Simulation summary

Nb$_6$CoRh (#115) (2 + 2 superlattice) was studied in SevenNet-0 (machine-learned potential), where its volume per atom equals 16.9 Å^3/atom.
Within LAK, NiIrGe$_2$ (#26) (1 + 1 superlattice) is found to have a reflectance at 589 nm of 48.22 %, a refractive index at 589 nm of 3.439, an imaginary part of the refractive index at 589 nm of 2.620, a refractive index at 193 nm of 1.783 and an imaginary part of the refractive index at 193 nm of 2.501.
Within HSE, Y$_2$CdAg (#225) (remark: doubtful: it includes the strain energy of another functional's geometry) is found to have a heat of formation of -0.37 eV atom⁻¹.
LuScSe$_4$ (#129) (2 + 2 superlattice) was studied in GGA-PBEsol, where its heat of formation equals -1.42 eV atom⁻¹.
MgCdAt4 (I-4) (3 + 3 superlattice) was studied in PET-MAD-S 1.6 (machine-learned potential) (remark: doubtful: it relaxed to a cell whose proportions differ from the given one's by over 8%), where its heat of formation equals -0.89 eV atom⁻¹.
Ti$_3$Te (#63) was studied in GGA-PBEsol, where its electronic density of states near the Fermi level (within about 0.4 eV) equals 1.004 states/eV per atom.
Within GGA-PBEsol, Ir$_2$Co$_3$Ni$_3$ (#25) (1 + 1 superlattice) is found to have a heat of formation of 0.02 eV atom⁻¹.
LuScSe$_2$ (#187) (2 + 2 superlattice) was studied in GGA-PBEsol, where its electronic density of states near the Fermi level (within about 0.4 eV) equals 0.417 states/eV per atom.